Compound, Space group, System, Functional, Defect formation enthalpy ΔH_f [eV]
MgHgCd2Se4, No. 121, "neutral cadmium-site vacancy (VCd), Cd-rich chemical potentials", r²SCAN+rVV10, 3.68
HoNiSi, No. 62, "neutral nickel-site vacancy (VNi), Ni-rich chemical potentials", DFT-r2SCAN, 1.77
Bi6FeNb3O18, No. 1, "neutral oxygen-site vacancy (VO), O-rich chemical potentials", DFT-r2SCAN, 3.60
Pb3TiO5, No. 4, "neutral oxygen-site vacancy (VO), O-rich chemical potentials", r²SCAN+rVV10, 3.63
brownmillerite dicalcium aluminate, -, "neutral aluminum-site vacancy (VAl), Al-rich chemical potentials", DFT-r2SCAN, 10.59
Sr5Bi3O, No. 62, "neutral strontium-site vacancy (VSr), Sr-rich chemical potentials", DFT-r2SCAN, 2.70
LaCuS2, P21/c, "neutral Cu vacancy, Cu-rich", DFT-r2SCAN, 0.49
InZr3N2, No. 194, "neutral indium-site vacancy (VIn), In-rich chemical potentials", DFT-r2SCAN, 2.90
La2MgGeO6, No. 148, "neutral magnesium-site vacancy (VMg), Mg-rich chemical potentials", DFT-r2SCAN, 8.99
CaAg8Zn4, No. 139, "neutral calcium-site vacancy (VCa), Ca-rich chemical potentials", DFT-PBEsol, 3.07
BaLaO, No. 129, "neutral oxygen-site vacancy (VO), O-rich chemical potentials", DFT-r2SCAN, 6.56
Fe2Co5, No. 12, "neutral cobalt-site vacancy (VCo), Co-rich chemical potentials", DFT-r2SCAN, 1.75
CdInAsS, No. 160, "neutral cadmium-site vacancy (VCd), Cd-rich chemical potentials", r²SCAN+rVV10, 2.93
Li6Ba2Mg, No. 12, "neutral magnesium-site vacancy (VMg), Mg-rich chemical potentials", r²SCAN+rVV10, 0.34
InSiSe3, No. 148, "neutral selenium-site vacancy (VSe), Se-rich chemical potentials", r²SCAN+rVV10, 2.54
Ca3Au2Bi2, No. 71, "neutral bismuth-site vacancy (VBi), Bi-rich chemical potentials", r²SCAN+rVV10, 0.81
NaTbSi2O6, No. 2, "neutral oxygen-site vacancy (VO), O-rich chemical potentials", DFT-r2SCAN, 5.70
NaLaFeH6, F-43m, "neutral La vacancy, La-rich", DFT-r2SCAN, 6.71
HfTi3N2, No. 38, "neutral nitrogen-site vacancy (VN), N-rich chemical potentials", DFT-r2SCAN, 4.30
ZrOTe, P4/nmm, "neutral O vacancy, O-rich", DFT-r2SCAN, 5.20
AlZr4N3, No. 194, "neutral nitrogen-site vacancy (VN), N-rich chemical potentials", DFT-r2SCAN, 3.72
Ba3TaNbO7, I4mm, "neutral O vacancy, O-rich", DFT-r2SCAN, 6.15
YFe2Ga, No. 51, "neutral yttrium-site vacancy (VY), Y-rich chemical potentials", DFT-r2SCAN, 3.27
CuPtSbS2, No. 36, "neutral sulfur-site vacancy (VS), S-rich chemical potentials", DFT-r2SCAN, 1.75
Zr5O2N, C2/c, "neutral N vacancy, N-rich", DFT-r2SCAN, 3.84
Ag3Cd2In3Se8, P-4, "neutral Se vacancy, Se-rich", r²SCAN+rVV10, 2.07
CrTi2O5, No. 2, "neutral oxygen-site vacancy (VO), O-rich chemical potentials", r²SCAN+U, 5.76
Li2CeMnO4, No. 119, "neutral manganese-site vacancy (VMn), Mn-rich chemical potentials", r²SCAN+U, 1.46
CuGa3As2Te2, P-4m2, "neutral Te vacancy, Te-rich", r²SCAN+rVV10, 2.50
Heusler LuAu2In, -, "neutral gold-site vacancy (VAu), Au-rich chemical potentials", DFT-r2SCAN, 0.85
Ruddlesden–Popper Li2SrTa2O7, No. 139, "neutral oxygen-site vacancy (VO), O-rich chemical potentials", DFT-r2SCAN, 5.25
Sr2Bi2S5, P-3m1, "neutral S vacancy, S-rich", r²SCAN+rVV10, 2.06